Calculated properties

crystal & case & theory & remark & Fermi level position above the InAs VBM where the stable charge state changes between +1 and -1 [eV] \\
\hline
interstitial H near the Al2O3/InAs(001) interface, the InAs being In-terminated & 2.1 Å into the InAs from interface 2, the lower cation-terminated (001) face of InAs against Al2O3, bonded to 1 As at charge +1, bonded to 1 In at charge -1 & HISS & one site in one model; one charge is only metastable; includes a wider rearrangement of the stack; not converged with the cell's size; the same calculation in HSE06 missed its lab check & 0.81 \\